Li3Cu2In5O10 (R3m) was studied in HSE06 hybrid DFT, where its computed least direct gap equals 1.53 eV.
La2NBrCl2 (C2/m) was studied in HSE06 hybrid DFT, where its computed least direct gap equals 4.35 eV.
Within HSE06 hybrid DFT, lithium hexafluorohafnate (Li2HfF6) (P-31m) is found to have a computed least direct gap of 10.02 eV.
Within HSE06 hybrid DFT, InNaSe2 (R-3m) is found to have a computed least direct gap of 2.12 eV.